Simulation summary

| compound | symmetry | method | mean atomic volume [Å3/atom] |
|---|---|---|---|
| trigonal MgDyAlPb2 | P3m1 | DFT (PBEsol) | 27.1 |
| Nb3Al5As | C2 | DFT (PBEsol) | 16.2 |